Simulation summary

r2SCAN+rVV10 predicts that a vacuum-separated Hf0.5Zr0.5O2 (101) slab containing 6 cation planes and constructed from the tetragonal structure (space group P42/nmc) (indexed on a 3.6 × 3.6 × 5.2 Å cell, Hf and Zr in alternate planes, bare, doped with 1 La for Hf and 1 F for O per 45 Å² cell, dopants in the middle layers) (remark: not checked against measurements; the doped film is only metastable) has a mean change on doping in the bond vectors of cation layer 1, counted from the surface, mean of both faces of 0.15 Å, a mean change on doping in the bond vectors of cation layer 2, counted from the surface, mean of both faces of 0.14 Å and a mean change on doping in the bond vectors of cation layer 3, counted from the surface, mean of both faces of 0.21 Å.
BEEF-vdW on rev-vdW-DF2 geometries gives an ordered monolayer of the thiol C11H25NS (R-SH → RS* + ½ H2, R = 11-aminoundecyl) on pristine Co(0001) (molecules packed at 3.81 per nm², 1 to a cell) (remark: not checked against measurements) an average reaction energy per adsorbate (uncoated surface and gas as reference, negative = favourable) of -1.97 eV and a work function of the unfunctionalized surface of 5.14 eV.
r2SCAN predicts that LiF (space group Fm-3m) (under [100] uniaxial tensile stress) (remark: not checked against measurements; approximate; only a few wavevectors were tested) has a true stress at the onset of the first instability (soft phonon mode) of 6.13 GPa and a tensile engineering strain at first instability of 8.5 %.
LDA predicts that wurtzite Zn0.67Mg0.33O doped with 16.7% Ca on the cation sites (no applied stress, one SQS realization with cell contents Zn24Mg16Ca8O48) (remark: the same calculation in r2SCAN+rVV10 missed its lab check) has an ion-clamped dielectric constant perpendicular to c of 3.79 and an ε_∞ parallel to c of 3.86.
r2SCAN+rVV10//rev-vdW-DF2 predicts that the surface reaction SiH3Cl* → SiH2Cl* + H* over CoSi(100) (Co/Si termination) at a Me-amd coverage of 3.2 per nm² (1.56 nm² cell, Me-amd: N,N'-dimethylacetamidinate) (remark: the same calculation in rev-vdW-DF2 missed its lab check on clean surfaces' barriers; the layer has a lower arrangement that the search missed; the surface itself rearranges; the layer rearranges into a higher form than its reference, and a lower one may exist; the slab's lower magnetic state isn't used) has an apparent activation energy relative to the gas-phase reactant of -0.53 eV.
G0W0@ωB97X-D3(BJ)//ωB97X-D3(BJ) gives gaseous OAc (name: the neutral radical of the acetato ligand) (remark: not checked against measurements) a BE of occupied level 13 (levels counted from the highest, degeneracies grouped) of 25.2 eV, a BE of occupied level 14 (levels counted from the highest, degeneracies grouped) of 30.5 eV, a BE of occupied level 15 (levels counted from the highest, degeneracies grouped) of 31.6 eV, a BE of occupied level 16 (levels counted from the highest, degeneracies grouped) of 34.0 eV and a BE of occupied level 17 (levels counted from the highest, degeneracies grouped) of 35.0 eV.
RPBE on rescaled rev-vdW-DF2 geometries gives O adsorbed on Ti(0001) (O areal density 1.9 nm⁻², minimum-energy site) (remark: the same calculation in rev-vdW-DF2 missed its lab check on pure metals; magnetic, but relaxed without spin) an O adsorption energy E_ads referenced to gas-phase H2O minus H2 (negative values are exothermic) of -3.29 eV.
r2SCAN-D4//ωB97X-D3(BJ) predicts that the vapor-phase conversion of ScBr3 to Sc(CH3C(O)O)Br2 by protonolysis with CH3C(O)OH (byproduct HBr) (remark: the same calculation in ωB97M-V missed its lab check on transition metals' reaction enthalpies) has an enthalpy change from reactants to products at 298 K of -70.2 kJ mol⁻¹.
r2SCAN predicts that a Ga atom (bonded to 5 O; 3.59 Å from the defect) at an O vacancy holding one H (charge -1; as H on metal; the missing O was bonded to 2 In and 1 Zn; nearest metals In at 1.8 Å, In at 1.9 Å, Zn at 2.2 Å, Ga at 2.8 Å and Ga at 3.0 Å) in amorphous InGaZnO4 (a-InGaZnO4) (remark: not checked against measurements; a learned potential made the glass; the structure isn't a minimum in HSE06; it may ionize in a larger cell; metals trap two of the electrons, and in HSE06 such forms are almost never as stable as charge +1; without the cell's charged background, about 0.2 eV higher per unit of positive charge; with the core hole its sign may differ) has an initial-state Ga 1s core-level binding energy shift relative to the Ga average in the defect-free film of -0.28 eV and an initial-state Ga 1s core-level binding energy shift relative to the same atom in the defect-free structure of -0.11 eV.
G0W0@ωB97X-D3(BJ)//ωB97X-D3(BJ) gives gaseous SnH3(vinyl) (name: trihydrido(vinyl)tin) a BE of occupied level 1 (levels counted from the highest, degeneracies grouped) of 10.4 eV.
RPBE on r2SCAN+rVV10 geometries gives a short-circuited Pt(111)/Hf0.5Zr0.5O2(111)/Pt(111) capacitor with the film in the ferroelectric Pca2_1 phase (6 cation planes thick, ordered alloy, fcc Pt strained to fit the film, abrupt single-domain model, polarization counted from cubic fluorite, with 1 O removed for each outermost cation at its top interface) (remark: not checked against measurements; an electrode reconstructed; such voltages were far off in lab checks, mostly with the wrong sign) a built-in bias V_bi (TE minus BE electron barrier, D = 0) of -0.81 V.
rev-vdW-DF2 predicts that the reaction Ru(C2H5)Cp(CO)2* → Ru(CH3CH)Cp(CO)2* + H* on Ru(10-15) precovered with 11.8 H per nm² (surface cell area 1.69 nm²) (remark: this method missed its lab check on clean surfaces' barriers; it binds differently on the clean surface) has a change in apparent activation energy relative to the clean surface, both measured from the gas phase of 0.79 eV.
r2SCAN gives an O atom (bonded to 1 Ga and 2 Zn; 3.14 Å from the defect) at interstitial H (charge +1; as a hydroxyl; nearest metals Ga at 2.4 Å, Ga at 2.6 Å, Ga at 2.8 Å, In at 3.1 Å and Zn at 3.1 Å) in amorphous phase of In-Ga-Zn-O with 2:1:1 cation stoichiometry (remark: such values missed their lab check; a learned potential made the glass) a C_Q(¹⁷O) of 5.21 MHz and a η_Q of 0.40.
HSE06 on r2SCAN+rVV10 geometries predicts that a bilayer of HfSSe (S-Hf-Se from the bottom) on HfSe2 in AbC BcA stacking (sites lettered from the bottom, anions in capitals, strained to a common lattice) (remark: not checked against measurements) has a calculated band gap of 1.08 eV.
rev-vdW-DF2//r2SCAN+rVV10 predicts that the etch step (*O)3SiF + HF(g) + HF(g) → (*O)2SiF2 + *OH + HF(g) (HF breaking the Si-O back bond, with a second HF as the proton's relay) on α-cristobalite SiO2(101) with 4.9 Q3 silanols per nm² (1.63 nm² surface cell) (remark: not checked against measurements) has a total binding energy of the two co-adsorbed molecules before reaction (negative if bound) of -1.22 eV, a ΔE (separated reactants → separated products) of 0.24 eV, a best-site net reaction energy including product desorption, relative to the separated reactants of -0.36 eV and a reaction energy from the separated reactants to the adsorbed products, before desorption of -0.11 eV.
optB88-vdW on rev-vdW-DF2 geometries predicts that an ordered monolayer of the amine C6H7N (R-NH2 → RNH2*, R = phenyl) on pristine Pd(111) (molecules packed at 3.81 per nm², 2 to a cell) (remark: not checked against measurements; r2SCAN+rVV10's magnetism here may be an artefact; noisy by about 0.05 eV) has a work function of the unfunctionalized surface of 5.57 eV.
PBEsol on r2SCAN+rVV10 geometries predicts that a short-circuited metal-insulator-metal stack (metal: Pt(111), insulator: wurtzite AlN(0001)) (8 cation planes thick, fcc Pt strained to fit the film, abrupt single-domain model, with 1 N added for each outermost cation at its top interface, polarized away from the top interface) (remark: the same calculation in HSE06 missed its lab check; an electrode reconstructed) has an E_C − E_F at the interface that the polarisation points away from of 3.50 eV, an electron injection barrier at the electrode to which the polarization points of 3.00 eV, a hole Schottky barrier height with polarization pointing away from the interface of 0.71 eV and a hole Schottky barrier height with polarization pointing toward the interface of 1.21 eV.
HSE06 predicts that hydrogen at an interstitial site in rutile GeO2 (space group P42/mnm) (q = +1) has a nearest-neighbor H–O distance of 0.99 Å, a spring constant for stretching between hydrogen and the closest oxygen atom of 39.1 eV/Å², a d(H–O) for the 2nd closest O atom of 1.94 Å, a H–O stretching force constant for the 2nd nearest O atom of -2.0 eV/Å², a H–O distance (3rd to 4th nearest O atoms) of 2.13 Å and a k_stretch(H–O) for the 3rd–4th nearest O of -0.5 eV/Å².
rev-vdW-DF2 predicts that an ordered monolayer of the carboxylic acid C7H6O2 (R-COOH → RCOO* + H*, R = phenyl, H* on a surface anion) on unmodified RuO2 (110) surface (molecules packed at 2.55 per nm², 1 to a cell) (remark: r2SCAN+rVV10's magnetism here may be an artefact; without spin, though the layer may be magnetic) has a mean count of surface attachment bonds of 2 per molecule and a bond length ⟨r(O_mol–Ru_surf)⟩ of 2.09 Å.
HISS + one-dimensional multiphonon theory with HSE06 coupling gives iron replacing silicon in 4H-SiC (space group P63mc) (at the h site of Si, total magnetic moment 3 μ_B for q = +1 and 4 μ_B for q = 0) (remark: the spin is unsure; from an extrapolated curve; such values missed their lab check badly, and real capture can be far faster) a direct multiphonon-emission cross section for valence-band hole capture at 300 K, q = 0 of 8.8e-15 cm².
HSE06 on r2SCAN geometries gives an O atom (bonded to 3 In and 1 Ga; to 2 In and 1 Ga without the defect; 2.71 Å from the defect) at an O vacancy with one H 2.6 Å away (charge -1; as H on metal; the missing O was bonded to 3 In and 1 Ga; the metals nearest to the vacant site are In at 1.7 Å, Ga at 2.2 Å, In at 2.2 Å, Ga at 2.5 Å and Ga at 3.5 Å) in In-Ga-O in the amorphous phase (In:Ga at. ratio 2:1) (remark: such values missed their lab check; a learned potential made the glass; metals trap two of the electrons, and in HSE06 such forms are almost never as stable as charge +1; the sign means little, as η is near 1) a C_Q(¹⁷O) of 2.00 MHz.
dielectric-dependent range-separated hybrid r2SCAN predicts that CO_S in free-standing monolayer 1T-HfS2 (remark: a charge is only barely stable) has an upper end of the range of stable charges of 2 e and a q_min (stable charge states) of -2 e.
HSE06 predicts that near-interface In_Hf in an a-HfO2/a-In3GaZn2O8 stack (5.6 Å from interface 2 in a-HfO2, coordinated by 6 O) (remark: one site in one model; a metastable level; involves a charge at which the stack's own anions bond to each other; this method missed its lab check) has a (+1/0) charge transition level above the a-In3GaZn2O8 VBM of 1.52 eV, a trap depth below the conduction band of amorphous In3GaZn2O8, +1/0 transition of 0.75 eV, a (+1/0) charge transition level above the a-HfO2 VBM of 1.42 eV and a trap depth below the conduction band of amorphous HfO2, +1/0 transition of 4.13 eV.
PBEsol + defect scattering theory gives an added Al atom in CuAl (space group C2/m) (on the Cu sublattice, displacing the host Cu, monoclinic cell with β = 125°) (remark: not checked against measurements; less reliable, as a host atom has left its site) an isotropic average of the dilute-limit defect resistivity per at.% of 6.40 μΩ cm per at.%.
HISS gives the Si_2Ge≡Ge• dangling bond with added Cl, near the SiO2/relaxed Si0.5Ge0.5(001) interface (depth in Si0.5Ge0.5 = 0.9 Å, relative to interface 1) (remark: one site in one model; the site was built around H, so may be tight; a lower structure may be missing; not checked against measurements) a passivation reaction energy relative to Cl2 molecules, with the Fermi level at Si0.5Ge0.5 midgap (negative if exothermic) of -2.20 eV and a reaction energy of passivation by HCl with 1/2 H2 released (negative if exothermic), E_F at mid-gap of Si0.5Ge0.5 of -1.18 eV.
rev-vdW-DF2 with HSE06 band edges gives B on Ga's site in GaAlSb2 (space group P-4m2) (an ordered alloy, with the pure elements as reservoirs) (remark: not checked against measurements) a formation energy for E_F in the middle of the band gap of 1.60 eV and a lowest-formation-energy charge state at midgap of 0.00 e.
RPBE//r2SCAN+rVV10 predicts that the reaction Ni(NMe2)* + F* + HNMe2(g) → Ni(NMe2)2* + HF(g) at a top Ni atom (originally bonded to 5 F) on NiF2(110) (1.20 nm² cell) (remark: not checked against measurements; its electronic state is in doubt) has a reaction energy of ligand uptake of 1.31 eV.
RPBE + harmonic transition-state theory on rescaled rev-vdW-DF2 geometries and vibrations gives migration of the P atom deeper into ZrSi2 at its Si-terminated (021) surface (cell axes ordered c < a < b, 1.6 P/nm², inward from its most stable site on the surface to its most stable site up to 2.58 Å deep) (remark: not checked against measurements; rough, as the saddle is mainly a motion of other atoms; the saddle leads to a state with a displaced host atom) a log₁₀(k/s⁻¹) at 200 °C of -29.9, a log₁₀(k/s⁻¹) at 300 °C of -22.6 and a log₁₀(k/s⁻¹) at 400 °C of -17.4.
PBEsol gives SrHfO3 perovskite with 2 Er on Hf sites and 1 oxygen vacancy per 8 f.u. (min-energy config. found, stress = 0, SG Pm) (remark: not checked against measurements) a softest optical mode frequency at Γ (39 atoms per cell, LO-TO splitting not included) of 36 cm^-1 and a highest optical phonon frequency at q = 0 (39-atom cell, no non-analytical correction) of 792 cm^-1.
TASK on r2SCAN geometries gives bulk GaSb (F-43m) in which 3.12% of the antimony sites are occupied by tin (impurity density 5.5×10²⁰ cm⁻³) (neutral dopant repeated periodically, cell clamped at the dopant-free r2SCAN+rVV10 lattice, SO coupling ignored) (remark: not checked against measurements) a calculated undoped band-gap energy E_g0 of 0.891 eV.
r2SCAN with half a core hole gives an O atom (of a hydroxyl; neighbours In at 2.28 Å (which has 6 O), In at 2.41 Å (6 O), In at 2.48 Å (6 O); H at 0.965 Å; 0.97 Å from the defect) at interstitial H (charge +1; as a hydroxyl; nearest metals In at 2.7 Å, Zn at 2.7 Å, Zn at 2.8 Å, In at 2.8 Å and In at 2.9 Å) in amorphous phase of In-Ga-Zn-O with 4:1:1 cation stoichiometry (broadening of 1 eV, energy axis shifted so the ZnO peak matches experiment) (remark: not checked against measurements; a learned potential made the glass) a X-ray absorption cross-section σ at O K-edge peak 1 of 3 of 1.00 Mb, an O K-edge XANES peak height (absolute cross section, 2nd of 3 peaks) of 1.20 Mb and an O K-edge XAS peak height (absolute cross section, 3rd of 3 peaks) of 0.65 Mb.
r2SCAN + Landauer transport gives H at the Σ27 (115)[1-10] symmetric tilt grain boundary in fcc Cu (interstitial, 3.01 solute atoms per nm²) (remark: this method missed its lab check on pure metals' clean boundaries; may depend on the cell's size; may not be converged) a Δγ_GB (specific resistance change from the clean GB) of 0.103 fΩ m², a Sharvin-corrected specific resistance of 0.225 fΩ m², an average reflection probability R of 20.2 % and a Landauer conductance per unit cross-sectional area of 0.9011 ×10¹⁵ S/m².